Calculated properties

compound  symmetry  system  functional  result
InGa3Al2N6  R3, rhombohedral  -  r²SCAN  cell parameter a 5.579 Å; lattice parameter c 15.60 Å; volumetric mass density 5.473 g/cm3; average nearest-neighbor distance ⟨dNN⟩ 1.928 Å; minimum first-shell coordination distance d_min of In 2.120 Å; distance from In to its farthest first-shell neighbor 2.136 Å
Cs2AuBi  Cmcm, orthorhombic  -  PET-OMat-S (machine-learned potential)  atomic volume 46.5 Å3/atom
TiAg8  I4/mmm, tetragonal  -  EAM (force field)  bulk modulus K 95 GPa
Ag2MnSeO6  R3, rhombohedral  up-up-down magnetic order  BLYP  calculated Eg 0.00 eV
Y3GaAl3P7  R3m, rhombohedral  fixed In3GaAl3P7 cell  GW (G0W0@PBEsol)  calculated Eg 1.71 eV
W2Pt3  I4/mmm, tetragonal  -  r²SCAN  calculated Eg 0.00 eV
Nb3Te  Pm-3n  -  r²SCAN  density of electronic states g(E) within roughly 0.2 eV on either side of the Fermi level 0.493 states/eV per atom
In2NbSbO8  P2  -  LAK  formation energy from the elements -2.24 eV/atom